First-principles data

TeS2 (space group Pbcn)
functional: HSE06
computed min. direct gap: 1.98 eV
computed SOC-corrected band gap: 1.93 eV
computed minimum direct band gap with spin-orbit coupling: 1.93 eV

Ti₅Ge₂Sb (space group I4/mcm, tetragonal)
functional: r2SCAN
density of states at the Fermi level with spin-orbit coupling: 0.93 per eV per atom